{"formula": "NaLaCu2P2", "sg": "P-3m1", "xc": "r2SCAN", "modulus of the lanthanum nuclear quadrupole coupling e²Qq/h [MHz]": 4.23, "highest pure quadrupole resonance frequency of lanthanum [MHz]": 0.906, "principal EFG component Vzz at the Cu site [×10²¹ V/m²]": 10.2, "quadrupole asymmetry parameter for copper": 0.00, "modulus of the copper nuclear quadrupole coupling e²Qq/h [MHz]": 54.4, "highest pure quadrupole resonance frequency of copper [MHz]": 27.2}
{"formula": "copper oxide Cu₂O", "sg": "I4₁/amd", "xc": "r2SCAN", "modulus of the oxygen nuclear quadrupole coupling e²Qq/h [MHz]": 5.67, "highest pure quadrupole resonance frequency of oxygen [MHz]": 1.70}
{"formula": "LiBa2CoH6", "sg": "P-3m1", "xc": "r2SCAN", "modulus of the barium nuclear quadrupole coupling e²Qq/h [MHz]": 39.2, "highest pure quadrupole resonance frequency of barium [MHz]": 19.6, "principal EFG component Vzz at the Co site [×10²¹ V/m²]": 0.093, "quadrupole asymmetry parameter for cobalt": 0.21, "modulus of the cobalt nuclear quadrupole coupling e²Qq/h [MHz]": 0.943, "highest pure quadrupole resonance frequency of cobalt [MHz]": 0.201}
{"formula": "KCu2AsBr6", "sg": "R-3", "xc": "r²SCAN+rVV10", "modulus of the copper nuclear quadrupole coupling e²Qq/h [MHz]": 46.0, "highest pure quadrupole resonance frequency of copper [MHz]": 23.0, "principal EFG component Vzz at the As site [×10²¹ V/m²]": -0.70, "quadrupole asymmetry parameter for arsenic": 0.00, "modulus of the arsenic nuclear quadrupole coupling e²Qq/h [MHz]": 5.23, "highest pure quadrupole resonance frequency of arsenic [MHz]": 2.61}
{"formula": "lanthanum palladium silver antimonide La₂PdAgSb₄", "sg": "P4̄m2", "xc": "r²SCAN+rVV10", "modulus of the palladium nuclear quadrupole coupling e²Qq/h [MHz]": 29.6, "highest pure quadrupole resonance frequency of palladium [MHz]": 8.87, "principal EFG component Vzz at the Ag site [×10²¹ V/m²]": 1.98, "quadrupole asymmetry parameter for silver": 0.00}
{"formula": "C₇H₇KO₆S", "sg": "P1̄", "xc": "r²SCAN+rVV10", "modulus of the sulfur nuclear quadrupole coupling e²Qq/h [MHz]": 2.12, "highest pure quadrupole resonance frequency of sulfur [MHz]": 1.21}
{"formula": "intermetallic CrRu₄Ga₃", "sg": "I4/mmm", "xc": "r2SCAN", "modulus of the ruthenium nuclear quadrupole coupling e²Qq/h [MHz]": 9.83, "highest pure quadrupole resonance frequency of ruthenium [MHz]": 2.95}
{"formula": "intermetallic Sc₄Mg₅Zr₄", "sg": "I4/m", "xc": "r2SCAN", "modulus of the zirconium nuclear quadrupole coupling e²Qq/h [MHz]": 20.3, "highest pure quadrupole resonance frequency of zirconium [MHz]": 5.62}
{"formula": "C₂₈H₂₆N₂O₄Ti", "sg": "C2", "xc": "r²SCAN+rVV10", "modulus of the titanium nuclear quadrupole coupling e²Qq/h [MHz]": 15.5, "highest pure quadrupole resonance frequency of titanium [MHz]": 3.06}
{"formula": "rubidium potassium magnesium phosphide RbKMg₂P₂", "sg": "P4mm", "xc": "r²SCAN+rVV10", "modulus of the potassium nuclear quadrupole coupling e²Qq/h [MHz]": 0.769, "highest pure quadrupole resonance frequency of potassium [MHz]": 0.385, "principal EFG component Vzz at the Mg site [×10²¹ V/m²]": 0.74, "quadrupole asymmetry parameter for magnesium": 0.18, "modulus of the magnesium nuclear quadrupole coupling e²Qq/h [MHz]": 3.54, "highest pure quadrupole resonance frequency of magnesium [MHz]": 1.06}
{"formula": "RbPaAs₂O₆", "sg": "R3̄", "xc": "r2SCAN", "modulus of the oxygen nuclear quadrupole coupling e²Qq/h [MHz]": 5.65, "highest pure quadrupole resonance frequency of oxygen [MHz]": 1.69}
{"formula": "Ti₂NiRh₂CuAl₂", "sg": "P4̄m2", "xc": "r2SCAN", "modulus of the nickel nuclear quadrupole coupling e²Qq/h [MHz]": 0.737, "highest pure quadrupole resonance frequency of nickel [MHz]": 0.369, "principal EFG component Vzz at the Cu site [×10²¹ V/m²]": -0.12, "quadrupole asymmetry parameter for copper": 0.57, "modulus of the copper nuclear quadrupole coupling e²Qq/h [MHz]": 0.632, "highest pure quadrupole resonance frequency of copper [MHz]": 0.332}
{"formula": "intermetallic ZnGa₅Al₄", "sg": "I4", "xc": "r2SCAN", "modulus of the aluminum nuclear quadrupole coupling e²Qq/h [MHz]": 4.97, "highest pure quadrupole resonance frequency of aluminum [MHz]": 1.42}
{"formula": "Ca₂HgTe₄O₁₀Cl₂", "sg": "P1̄", "xc": "r2SCAN", "modulus of the chlorine nuclear quadrupole coupling e²Qq/h [MHz]": 13.1, "highest pure quadrupole resonance frequency of chlorine [MHz]": 6.69}
{"formula": "cobalt chromium selenide CoCrSe₂", "sg": "Pmm2", "xc": "r²SCAN+rVV10", "modulus of the chromium nuclear quadrupole coupling e²Qq/h [MHz]": 8.93, "highest pure quadrupole resonance frequency of chromium [MHz]": 4.47}
{"formula": "rubidium manganese bromide Rb₄MnBr₆", "sg": "R3̄c", "xc": "r²SCAN+U+rVV10", "modulus of the bromine nuclear quadrupole coupling e²Qq/h [MHz]": 84.7, "highest pure quadrupole resonance frequency of bromine [MHz]": 42.7}
{"formula": "hafnium nickel arsenide HfNi₅As", "sg": "P4/mmm", "xc": "r2SCAN", "modulus of the arsenic nuclear quadrupole coupling e²Qq/h [MHz]": 62.1, "highest pure quadrupole resonance frequency of arsenic [MHz]": 31.0}
{"formula": "actinium tin chloride Ac₂SnCl₂", "sg": "P3̄m1", "xc": "r²SCAN+rVV10", "modulus of the chlorine nuclear quadrupole coupling e²Qq/h [MHz]": 0.211, "highest pure quadrupole resonance frequency of chlorine [MHz]": 0.106}
{"formula": "intermetallic CaPd₂Cu₃", "sg": "P6/mmm", "xc": "r2SCAN", "modulus of the palladium nuclear quadrupole coupling e²Qq/h [MHz]": 72.4, "highest pure quadrupole resonance frequency of palladium [MHz]": 21.7, "principal EFG component Vzz at the Cu site [×10²¹ V/m²]": 4.69, "quadrupole asymmetry parameter for copper": 0.33, "modulus of the copper nuclear quadrupole coupling e²Qq/h [MHz]": 24.9, "highest pure quadrupole resonance frequency of copper [MHz]": 12.7}
{"formula": "barium ruthenium vanadium oxide BaRuV₂O₈", "sg": "C2/m", "xc": "r2SCAN", "modulus of the ruthenium nuclear quadrupole coupling e²Qq/h [MHz]": 182, "highest pure quadrupole resonance frequency of ruthenium [MHz]": 54.1, "principal EFG component Vzz at the V site [×10²¹ V/m²]": 1.41, "quadrupole asymmetry parameter for vanadium": 0.11, "modulus of the vanadium nuclear quadrupole coupling e²Qq/h [MHz]": 1.78, "highest pure quadrupole resonance frequency of vanadium [MHz]": 0.380}
{"formula": "PdInSn", "sg": "Fmmm", "xc": "r2SCAN", "modulus of the indium nuclear quadrupole coupling e²Qq/h [MHz]": 107, "highest pure quadrupole resonance frequency of indium [MHz]": 17.6, "principal EFG component Vzz at the Sn site [×10²¹ V/m²]": -10.2, "quadrupole asymmetry parameter for tin": 0.61}
{"formula": "Zr3NiRh2Ga3", "sg": "P-62m", "xc": "r2SCAN", "modulus of the gallium nuclear quadrupole coupling e²Qq/h [MHz]": 14.8, "highest pure quadrupole resonance frequency of gallium [MHz]": 8.06}
{"formula": "barium zinc silicide BaZn₂Si₂", "sg": "I4/mmm", "xc": "r2SCAN", "modulus of the zinc nuclear quadrupole coupling e²Qq/h [MHz]": 5.81, "highest pure quadrupole resonance frequency of zinc [MHz]": 1.74, "principal EFG component Vzz at the Si site [×10²¹ V/m²]": 1.98, "quadrupole asymmetry parameter for silicon": 0.00}
{"formula": "Ca2Ru2Si2B", "sg": "C2/m", "xc": "r2SCAN", "modulus of the ruthenium nuclear quadrupole coupling e²Qq/h [MHz]": 64.4, "highest pure quadrupole resonance frequency of ruthenium [MHz]": 18.8, "principal EFG component Vzz at the Si site [×10²¹ V/m²]": 4.13, "quadrupole asymmetry parameter for silicon": 0.88, "principal EFG component Vzz at the B site [×10²¹ V/m²]": -1.84, "quadrupole asymmetry parameter for boron": 0.33}
{"formula": "Li₂Sr₂AsP", "sg": "P6̄m2", "xc": "r2SCAN", "modulus of the arsenic nuclear quadrupole coupling e²Qq/h [MHz]": 30.1, "highest pure quadrupole resonance frequency of arsenic [MHz]": 15.0, "principal EFG component Vzz at the P site [×10²¹ V/m²]": 0.95, "quadrupole asymmetry parameter for phosphorus": 0.00}
{"formula": "MgPd2Zn2", "sg": "C2/m", "xc": "r2SCAN", "modulus of the palladium nuclear quadrupole coupling e²Qq/h [MHz]": 111, "highest pure quadrupole resonance frequency of palladium [MHz]": 33.3, "principal EFG component Vzz at the Zn site [×10²¹ V/m²]": 0.80, "quadrupole asymmetry parameter for zinc": 0.83, "modulus of the zinc nuclear quadrupole coupling e²Qq/h [MHz]": 2.35, "highest pure quadrupole resonance frequency of zinc [MHz]": 0.638}
{"formula": "Ta4Cu2N", "sg": "Fd-3m", "xc": "r2SCAN", "modulus of the nitrogen nuclear quadrupole coupling e²Qq/h [MHz]": 0.097, "highest pure quadrupole resonance frequency of nitrogen [MHz]": 0.073}
{"formula": "ZrTiMn2", "sg": "P4/mmm", "xc": "r2SCAN", "modulus of the titanium nuclear quadrupole coupling e²Qq/h [MHz]": 11.2, "highest pure quadrupole resonance frequency of titanium [MHz]": 2.41, "principal EFG component Vzz at the Mn site [×10²¹ V/m²]": -0.11, "quadrupole asymmetry parameter for manganese": 0.00, "modulus of the manganese nuclear quadrupole coupling e²Qq/h [MHz]": 0.884, "highest pure quadrupole resonance frequency of manganese [MHz]": 0.265}
{"formula": "europium magnesium germanide EuMgGe", "sg": "Pnma", "xc": "r2SCAN", "modulus of the magnesium nuclear quadrupole coupling e²Qq/h [MHz]": 3.00, "highest pure quadrupole resonance frequency of magnesium [MHz]": 0.879, "principal EFG component Vzz at the Ge site [×10²¹ V/m²]": 6.67, "quadrupole asymmetry parameter for germanium": 0.40, "modulus of the germanium nuclear quadrupole coupling e²Qq/h [MHz]": 31.6, "highest pure quadrupole resonance frequency of germanium [MHz]": 5.20}
{"formula": "SrCeInBr6", "sg": "P-31c", "xc": "r²SCAN+U", "modulus of the indium nuclear quadrupole coupling e²Qq/h [MHz]": 11.2, "highest pure quadrupole resonance frequency of indium [MHz]": 1.86, "principal EFG component Vzz at the Br site [×10²¹ V/m²]": -8.07, "quadrupole asymmetry parameter for bromine": 0.63, "modulus of the bromine nuclear quadrupole coupling e²Qq/h [MHz]": 60.2, "highest pure quadrupole resonance frequency of bromine [MHz]": 32.1}
{"formula": "La2CuAlS5", "sg": "Cmc21", "xc": "r2SCAN", "modulus of the aluminum nuclear quadrupole coupling e²Qq/h [MHz]": 2.25, "highest pure quadrupole resonance frequency of aluminum [MHz]": 0.608}
{"formula": "C4H10INO", "sg": "P21/c", "xc": "r²SCAN+rVV10", "modulus of the nitrogen nuclear quadrupole coupling e²Qq/h [MHz]": 0.815, "highest pure quadrupole resonance frequency of nitrogen [MHz]": 0.808, "principal EFG component Vzz at the I site [×10²¹ V/m²]": 8.13, "quadrupole asymmetry parameter for iodine": 0.60, "modulus of the iodine nuclear quadrupole coupling e²Qq/h [MHz]": 135, "highest pure quadrupole resonance frequency of iodine [MHz]": 38.2}